Computed values

Compound & Symmetry & System & Functional & Remark & Formation enthalpy [eV per atom] \\
\hline
Cu6Sc5Mg & Immm, No. 71 & - & r²SCAN & - & -0.3 \\
SnWS4 & Pmmn, No. 59 & two-dimensional (2D) nanosheet, 1 layer & optB86b-vdW & doubtful: it includes the strain energy of another functional's geometry & -0.4 \\
PbSnSc6S & P3m1, No. 156 & - & SOGGA & - & -0.8 \\
Sn2PdMg2 & I4_1/amd, No. 141 & - & mBEEF & doubtful: it includes the strain energy of another functional's geometry & -0.5 \\
GaCu3Au3 & P6_3/m, No. 176 & - & GGA-PBEsol & - & -0.1 \\
Zn2MgSrGe2 & P-3m1, No. 164 & - & LDA & doubtful: it includes the strain energy of another functional's geometry & -0.3 \\
Al5N4P & Imm2, No. 44 & - & TM & doubtful: it includes the strain energy of another functional's geometry & -1.1 \\
Al2Ag2La & I4/mmm, No. 139 & - & r2SCAN+D4 & - & -0.4 \\
TaRb3S2Se2 & Fmm2, No. 42 & - & AM05 & doubtful: it includes the strain energy of another functional's geometry & -1.1 \\
AuCu3-type In3Yb & - & - & LDA & doubtful: it includes the strain energy of another functional's geometry & -0.5 \\
Hf2MgS4 & C2/m, No. 12 & - & GGA-PBEsol & - & -1.6 \\
ScYAsTe & R3m, No. 160 & - & optPBE-vdW & doubtful: it includes the strain energy of another functional's geometry & -1.4 \\
AlCdZn2Pt4 & Amm2, No. 38 & - & HSE06 & - & -0.7 \\
PuCaO4 & R-3m, No. 166 & - & SevenNet-l3i5 (machine-learned potential) & - & -2.8 \\
Pd8Zn2Sb & C2/m & - & GGA-PBEsol & - & -0.4 \\
ZrPtSi2 & Cmcm & - & MACE-MPA-0 (machine-learned potential) & - & -0.8 \\